compound	symmetry	functional	remark	mean atomic volume [Å³ per atom]
trigonal Sc3GeS2	P-3m1	GGA-PBEsol	-	18.1
orthorhombic LaYCoIn	Cmc2_1	GGA-PBEsol	-	24.2
tetragonal Sc2Pd2Sn	P4/mbm	r2SCAN meta-GGA	-	19.0
monoclinic NaLiMgZrSe4	P2/m	TM	-	21.3
tetragonal TiNi2Pd	P4/mmm	MACE-MPA-0 (machine-learned potential)	-	13.0
tetragonal Ga4PBiSb2	P-42m	DFT-LDA	-	26.5
monoclinic Cu3Al	C2/m	PET-OMAD-S (machine-learned potential)	doubtful	11.9
triclinic BiSbP2S2	P1	HSE06+D3	-	27.3